Calculated properties

r²SCAN+rVV10 predicts that a surface Mo atom (bonded to 10 Mo, and to N of the adsorbate; 0.1 Å above the adsorbate-free surface's top heavy atom; one of 4 alike) beside reacted Mo(NtBu)2(NMe2)2 (split into C10H24MoN3 (on Mo) and C2H6N (on Mo)) on uncovered (110) face of molybdenum (coverage 0.65 per nm²) (remark: other products may be lower) has a min. Mo-Mo bond distance of 2.68 Å, a longest Mo–Mo bond of 3.21 Å and a bond length between surface Mo and adsorbate N of 2.24 Å.